First-principles data

Q: What does r²SCAN+rVV10 give for a film of Y₂Ti₂O₇ (110) [Fd3̄m] on Lu₂Sn₂O₇ (110) [Fd3̄m]?
A: The work of separation is 2.94 J/m², the shortest distance across is 1.95 Å and the interface dipole is -0.341 eV.

Task: estimate the DFT (r2SCAN) result for Ge₂Si₂O₇ (space group C2/c).
Answer: density 3.12 g/cm³, energy above competing phases 71 meV/atom and cohesive energy 5.68 eV/atom

Q: What does r²SCAN+rVV10 with HSE06 band edges give for MgI₂ (0001) [P3̄m1] grown on CaMg₂N₂ (0001) [P3̄m1]?
A: The valence offset (film less substrate) is -3.16 eV and the conduction offset (film less substrate) is -2.32 eV.

Task: estimate the r²SCAN+rVV10 with HSE06 band edges result for monolayer WS₂ on a Zn (0001) electrode (remark: this method failed a lab check: a barrier's change between two contacts, against spectra).
Answer: electron barrier 0.624 eV and hole barrier 1.44 eV